Calculated properties

InSb (010) (#59), film 15.2 angstroms in thickness
functional: PBE
surface energy: 0.25 J/m²

In₂Ga₃As₅ (11-20) (#160), film 6.3 angstroms in thickness
functional: PBE
surface energy: 0.50 J/m²

Sr2N (R-3m), (11-20) surface, 9.5 Å film
functional: PBEsol
surface energy: 0.65 J/m²

rock-salt ScS (Fm-3m), (110) surface, 3.6 Å film
functional: LDA
remark: doubtful: it includes the strain energy of another functional's geometry
surface energy: 1.29 J/m²

TiNbO₄ (100) (#119), film 5.9 angstroms in thickness
functional: WC
remark: doubtful: it includes the strain energy of another functional's geometry
surface energy: 0.81 J/m²

beta-Si₃N₄ (0001), film 4.4 angstroms in thickness
functional: PBE
surface energy: 2.78 J/m²
experiment: Si3N4 (phase not stated): mean surface energy = 1.8 J/m² (clean powder surface)

AuInSn (R-3m), (0001) surface, 22.9 Å film
functional: PBEsol
surface energy: 0.50 J/m²

MgZnO₂ (110) (#123), film 4.2 angstroms in thickness
functional: PBEsol
surface energy: 0.85 J/m²

Pt₂Ni₃ (001) (#12), film 12.6 angstroms in thickness
functional: vdW-DF-cx
remark: doubtful: it includes the strain energy of another functional's geometry
surface energy: 2.94 J/m²

Al (111) (#225), film 20.9 angstroms in thickness
functional: SevenNet-0 (machine-learned potential)
surface energy: 0.59 J/m²
experiment: Al (Fm-3m): mean surface energy = 1.14 J/m² (at 23-32% of melting temperature, possibly oxidized surface, void annealing)

CuPt-ordered InGaAs2 (R3m), (11-20) surface, 4.2 Å film
functional: PBE
surface energy: 0.36 J/m²

matlockite-type SrFCl (100) (#129), film 6.2 angstroms in thickness
functional: PBE
surface energy: 0.46 J/m²

L12 Fe₃Pt (111), film 6.5 angstroms in thickness
functional: r²SCAN
remark: doubtful: it includes the strain energy of another functional's geometry
surface energy: 2.07 J/m²

TiNbSi₄ (010) (#38), film 7.0 angstroms in thickness
functional: PET-MAD-S 1.6 (machine-learned potential)
surface energy: 2.16 J/m²

Cs₂SeBr₆ (111) (#225), film 6.2 angstroms in thickness
functional: PET-MAD-S 1.6 (machine-learned potential)
surface energy: 0.09 J/m²

Cu₂InAlO₄ (010) (#12), film 6.1 angstroms in thickness
functional: PBEsol
surface energy: 0.92 J/m²

NiCu₂ (100) (#71), film 6.2 angstroms in thickness
functional: PBEsol
surface energy: 2.21 J/m²

SnGe2N4 (P21/m), (010) surface, 4.8 Å film
functional: LDA
surface energy: 2.21 J/m²

ZrTiSi₂ (010) (#26), film 10.3 angstroms in thickness
functional: LDA
remark: doubtful: it includes the strain energy of another functional's geometry
surface energy: 2.75 J/m²

Sr2HfSnO6 (I4/m), (100) surface, 11.3 Å film
functional: r²SCAN+D3(BJ)
surface energy: 1.59 J/m²

NbWSi₄ (100) (#12), film 12.1 angstroms in thickness
functional: MACE-MPA-0 (machine-learned potential)
surface energy: 1.97 J/m²

orthorhombic Mo₂C (001), film 10.4 angstroms in thickness
functional: PBE
surface energy: 3.20 J/m²

PdPtSn₈ (100) (#21), film 6.4 angstroms in thickness
functional: PBE
remark: doubtful: it includes the strain energy of another functional's geometry
surface energy: 0.49 J/m²

YSc₄N₅ (100) (#12), film 18.6 angstroms in thickness
functional: PET-OMat-S+D3(BJ) (machine-learned potential)
surface energy: 3.33 J/m²

HgZnSe₂ (11-20) (#156), film 8.3 angstroms in thickness
functional: revPBE
remark: doubtful: it includes the strain energy of another functional's geometry
surface energy: 0.07 J/m²

LiMg₂Sn (010) (#8), film 8.3 angstroms in thickness
functional: PBE
remark: doubtful: it includes the strain energy of another functional's geometry
surface energy: 0.43 J/m²

L12 Fe3Ni (Pm-3m), (111) surface, 8.0 Å film
functional: WC
remark: doubtful: it includes the strain energy of another functional's geometry
surface energy: 2.45 J/m²

RuIr (110) (#123), film 5.7 angstroms in thickness
functional: PBEsol
surface energy: 3.55 J/m²

rock salt ZrN (110), film 9.8 angstroms in thickness
functional: PBEsol
remark: doubtful: it includes the strain energy of another functional's geometry
surface energy: 2.80 J/m²

MnFe₂ (0001) (#164), film 7.1 angstroms in thickness
functional: PBEsol
remark: doubtful
surface energy: 3.07 J/m²

Co₂Ni₃Cu₂ (11-20) (#160), film 3.7 angstroms in thickness
functional: PBE
surface energy: 2.11 J/m²

NbAs2 (C2/m), (100) surface, 12.3 Å film
functional: rSCAN
remark: doubtful: it includes the strain energy of another functional's geometry
surface energy: 1.54 J/m²